Calculated properties

Formula	Symmetry	Case	Functional	Result
InSbO4(1 0 0) surface	I4_1md, tetragonal	-	band alignment in G0W0 (on r2SCAN's bands)	IP (G0W0) 9.18 eV; depth of the G0W0 conduction band minimum below the vacuum level at the most stable surface 6.48 eV
Si(111) surface with 2/3 ML of H and 1/3 ML of I at a strain of −1.5%	-	-	DFT (PBEsol)	E_graft -0.270 eV per site
barium palladium germanide (BaPd2Ge2)	I4/mmm, tetragonal	(1 0 3) surface	r2SCAN+rVV10	surface energy per unit area 0.8 J m-2
Ta2BeB3	Fmmm	-	r2SCAN meta-GGA	mass per unit volume 11.81 g cm⁻³; ΔE vs. competing phases 6 meV/atom; cohesive energy of the solid 7.11 eV/atom; total density of states (TDOS) at EF 0.20 per eV per atom
yttrium aluminum carbide (Y2Al2C3)	R-3m, rhombohedral	-	r2SCAN meta-GGA	formation energy -0.5 eV/atom
barium zinc oxide (BaZnO2)	P3_121, trigonal	-	the study of doping limits (r2SCAN, against HSE06's band edges)	p-type doping limit above the VBM 0.41 eV; E_CBM − E_pin for n-type doping 0.37 eV
20 µm of 4H-BAs, doped to 3.7e15 cm⁻³	-	-	PBE electron-phonon scattering with PBE bands corrected to HSE06, in an energy-diffusion equation	electron drift velocity vd at breakdown 0.866 10⁷ cm/s
AlLi3SiO5	Pna2_1, orthorhombic	-	r2SCAN meta-GGA	mass per unit volume 2.62 g cm⁻³; ΔE vs. competing phases -8 meV/atom; cohesive energy of the solid 5.55 eV/atom